With HSE06 hybrid DFT, we obtain for SnGe (Pmma) (at 6 GPa) a density of states N(E) averaged over approximately EF ± 0.2 eV of 0.020 states/eV per atom.
With DFT (PBEsol), we obtain for Cu2NiSc3 (Cmmm) (+3% biaxial strain in the (001) plane, other dimensions held) a density of states N(E) averaged over approximately EF ± 0.2 eV of 0.732 states/eV per atom and an average in-plane stress (tensile positive) of 6.094 GPa.